Simulation summary

adsorbed PH3 on CH3-terminated amorphous SiO2, with 4.1 CH3 per nm² bonded to surface Si, molecular adsorption, coverage 0.69 nm⁻²
functional: r2SCAN+rVV10
remark: one small patch, and a learned potential made the glass
minimum non-bonding separation of adsorbate P from surface O: 3.43 angstrom
largest change in d(P–H) from the free to the adsorbed molecule: -0.002 angstrom